| crystal | symmetry | case | functional | result |
|---|---|---|---|---|
| HfTiNbN3 (hafnium titanium niobium nitride) | P3m1 | - | SCAN | DOS near EF (about ±0.2 eV) 0.371 states/eV per atom |
| PtNbSSe3 | P3m1 | - | DFT-LDA | E_form -0.7 eV atom⁻¹ |
| Fe-Ir-Ga compound FeIr3Ga2 | P4/mmm | (110) in-plane biaxial strain of +1% | DFT (PBEsol) | net spin moment 0.7 μ_B/atom |
| Y-Ag-Cd compound Y2AgCd | P4/mmm | (001) in-plane biaxial strain of +2.4% | r2SCAN meta-GGA | theoretical VBM–CBM gap 0.0 eV |
| 3R-TaS2 | - | -1% strain applied along the [1-100] axis | rev-vdW-DF2 | theoretical VBM–CBM gap 0.0 eV |
| CuFeAg2P2O8 | P-4 | +1.5% strain applied along the [001] axis | optPBE-vdW | net spin moment 0.3 μ_B/atom |
| Ru3Ti3Si2Ge | P-6 | - | DFT (PBEsol) | E_form -0.8 eV atom⁻¹ |
| HgZn5Se3Te3 | P3m1 | under 1.5 GPa | HSE06 hybrid DFT | theoretical VBM–CBM gap 1.3 eV |